First-principles data

GGA-PBEsol gives a neutral Nb-on-Cu antisite in Nb2CuAl [Pmmm] (32-atom supercell) a density of states within about 0.4 eV of the Fermi energy of 0.652 states/eV per atom.

GGA-PBEsol gives the (001) rutile-type RhO2 surface (4.6 Å thick film) a surface formation energy of 2.46 J m⁻².

HSE06@PBE gives the (11-20) ordered GeS0.5Te0.5 surface [R3m] (8.0 Å thick film) a theoretical lowest direct bandgap of 1.305 eV.

GGA-PBE gives the (10-10) SiAl2 surface [P-3m1] (12.3 Å thick film) a surface formation energy of 0.85 J m⁻².

RPBE gives ordered In0.5Ga0.5AlO3 [R3] a formation energy of -2.11 eV atom⁻¹.

rev-vdW-DF2 predicts that HfSiTe [P4/nmm] has a density of states within about 0.4 eV of the Fermi energy of 0.225 states/eV per atom.

GGA-PBEsol predicts that the (11-20) hcp Ni surface (7.5 Å thick film) has a net magnetization of 0.71 μ_B/atom.

GGA-PBE predicts that the (110) surface of NbP [I41md] (7.1 Å film) has a surface formation energy of 2.18 J m⁻².

PBE+D3(BJ) gives a Sb-on-S substitution (site 1 of 2) in Sn3S2Se4 [Cm] (1/6 substitution) a theoretical ε(lowest unoccupied) − ε(highest occupied) of 0.000 eV.

r²SCAN predicts that ordered AlSb0.5As0.5 [P-4m2] has a mixing energy relative to AlSb and AlAs in the F-43m structure of 39.86 meV per atom.

r²SCAN predicts that a N-on-O substitution (5-fold site) in Ti4O5 [I4/m] (1/20 substitution) has a substitution energy E_sub of 1.47 eV.

r²SCAN predicts that the (11-20) α-NaFeO2 surface [R-3m] (9.2 Å thick film) (remark: not the ground state; doubtful: it includes the strain energy of another functional's geometry) has a surface formation energy of 1.25 J m⁻².

GGA-PBEsol predicts that ordered Al0.5Ga1.5P0.5Sb0.5Bi [Cm] has a volume of 27.7 Å³ per atom.

GGA-PBE predicts that a Cd-on-In substitution in InGaO3 [R3c] (1/8 substitution) has a net spin magnetization integrated over the cell of 1 μ_B and a highest spin moment of any atom of 0.126 μ_B.

GGA-PBEsol gives Sr2HfRuO6 [I4/m] a cell parameter a of 5.616 Å and a c lattice constant of 8.038 Å.

GGA-PBE predicts that Al5InP5As [R3] has a density ρ of 3.002 g cm⁻³, an average distance from each atom to its closest neighbor of 2.404 Å, a cell parameter a of 6.859 Å, a c lattice constant of 19.53 Å, an average bond length from In to its 4 closest atoms of 2.555 Å and an average bond length from Al to its 4 closest atoms of 2.407 Å.